Within a photodiode's simulation (drift-diffusion, with HSE06's gap and AMSET on r2SCAN's bands), Ag6PbBr8 (Fm-3m) (wavelength: 266, thickness: 1200, diameter: 40, bias: 3, gap: HSE06, bands: semilocal) is found to have a photodiode 3 dB bandwidth of 4.90 GHz, a quantum efficiency at a wavelength of 266 nm of 100 %, a η × f_3dB of 4.90 GHz and a saturation photocurrent density of 493.8 A/cm².